Computed values

crystal & symmetry & system & functional & remark & result \\
\hline
Cd$_{2}$MgSSe$_{2}$ & Immm, No. 71 & - & HSE06 hybrid DFT & - & calculated smallest direct gap 1.307 eV; hole mass (harmonic mean over directions) 0.455 m_e \\
ordered Zr$_{2}$Ge$_{0.5}$Si$_{0.5}$ & I422, No. 97 & ε$_{biax}$ = -3% in the (100) plane & HISS & - & density of states within about 0.2 eV of the Fermi level 0.332 states/eV per atom; energy relative to the unstrained cell 33.83 meV/atom; mean in-plane stress, positive in tension -9.841 GPa \\
CoHg$_{2}$Ni & P4/mmm, No. 123 & - & DFT (PBEsol) & - & volume 15 Å³/atom \\
Mo$_{5}$Ti & Cmmm, No. 65 & - & HSE06 hybrid DFT & - & volume 15 Å³/atom \\
RbNaTeBr4Cl2 & C2 & - & DFT (PBEsol) & - & mean electron effective mass 1.39 m_e \\
Cl$_{5}$Cs$_{2}$OTa & I4mm, No. 107 & - & r2SCAN meta-GGA & - & density 3.881 g/cm³; mean distance to the nearest neighbour 2.544 Å; lattice constant a 7.105 Å; lattice constant c 10.85 Å; mean distance from the Ta site to its first shell of neighbours 1.739 Å \\
HfPSe & Immm, No. 71 & - & DFT-LDA & - & formation energy -1.2 eV/atom \\
Ba$_{2}$InO$_{6}$P & Fm-3m, No. 225 & ε$_{biax}$ = +0.75% in the (001) plane & PET-OMat-S (machine-learned potential) & - & volume 13 Å³/atom \\
AgCd$_{3}$Ta$_{6}$ & Amm2, No. 38 & - & DFT-LDA & doubtful: it includes the strain energy of another functional's geometry & formation energy 0.2 eV/atom \\
Br$_{3}$FK$_{2}$V & Immm, No. 71 & - & r²SCAN+D3(BJ)-ATM & not the ground state & largest spin moment on one atom 2.377 μB \\
spinel CdIn$_{2}$O$_{4}$ & Fd-3m, No. 227 & under uniaxial strain of +1% in the [001] direction & r2SCAN meta-GGA & - & lowest optical phonon at the zone centre (negative if imaginary) 85.82 cm⁻¹ \\
BiSbTe3 & P2/m & at 0.5 GPa & r²SCAN+D3(BJ) & - & lowest optical phonon at the zone centre (negative if imaginary) 35.97 cm⁻¹ \\